| compound | case | theory | remark | energy relative to the wurtzite phase [meV per formula unit] |
|---|---|---|---|---|
| Al-substituted Zn0.67Mg0.33O in the rocksalt structure (cation-site occupancy: 8.33% Al, 4.17% compensating vacancies) | relaxed lattice parameters and positions (zero stress), one Zn26Mg16Al4O48 SQS, no configurational averaging | HSE06 on r2SCAN+rVV10 geometries | the same calculation in r2SCAN+rVV10 missed its lab check | 50.1 |